First-principles data

Calculations on AuCl (aurous chloride) (P42/ncm) (carriers: holes) with a model fitted to full electron-phonon transport (PBEsol, on bands fitted to HSE06's, with spin-orbit coupling) yield a maximum p-type power factor (direction-averaged, from a model fitted to full matrix elements) of 30 μW/(cm K²). Calculations on K2MgH4 (I4/mmm) (carriers: holes) with a model fitted to full electron-phonon transport (PBEsol, on bands fitted to HSE06's) yield a maximum p-type power factor (direction-averaged, from a model fitted to full matrix elements) of 29 μW/(cm K²). Calculations on cubic boron nitride (carriers: holes) with a model fitted to full electron-phonon transport (PBEsol, on bands fitted to HSE06's, with spin-orbit coupling) yield a maximum p-type power factor (direction-averaged, from a model fitted to full matrix elements) of 200.0 μW/(cm K²). With a model fitted to full electron-phonon transport (PBEsol, on bands fitted to HSE06's, with spin-orbit coupling), we obtain for antifluorite dilithium telluride (carriers: holes) a maximum p-type power factor (direction-averaged, from a model fitted to full matrix elements) of 5.9 μW/(cm K²). Calculations on LiH (lithium hydride) (P63/mmc) (carriers: holes) with a model fitted to full electron-phonon transport (PBEsol, on bands fitted to HSE06's) yield a maximum p-type power factor (direction-averaged, from a model fitted to full matrix elements) of 27 μW/(cm K²). With a model fitted to full electron-phonon transport (PBEsol, on bands fitted to HSE06's, with spin-orbit coupling), we obtain for BaGaSbO (Pmn21) (carriers: holes) a maximum p-type power factor (direction-averaged, from a model fitted to full matrix elements) of 11 μW/(cm K²).